Computed values

According to SevenNet-0 (machine-learned potential), ordered In<sub>0.25</sub>Ga<sub>0.75</sub>As (Amm2) (+4.5% (001) biaxial strain) (remark: without LO-TO splitting) has a highest-frequency Γ mode without LO–TO splitting of 210 cm-1.
According to DFT-r2SCAN, Al<sub>3</sub>NP<sub>2</sub> (P3m1) has an electron effective mass m* of 0.21 m_e.
According to DFT-r2SCAN, NaFeO2 (C2/m) (+2.4% biaxial strain in the (100) plane, other dimensions held) has a maximum spin magnetic moment on a single atom of 4.091 μB. Experiment gives unstrained NaFeO2 (β, Pna21) an ordered moment of 4.2 μB (for Fe, 290 K).
According to DFT-PBEsol, ordered In<sub>0.5</sub>Ga<sub>0.25</sub>Al<sub>0.25</sub>P (P-4m2) (-0.5% (001) biaxial strain) has an electron effective mass m* of 0.12 m_e.